First-principles data

Li–O in 400 nm of Ga18In18N36, doped to 1e17 cm⁻³; drift-diffusion with HSE06 capture coefficients and PBE+U band edges corrected to HSE06; open-circuit photovoltage 1.12 V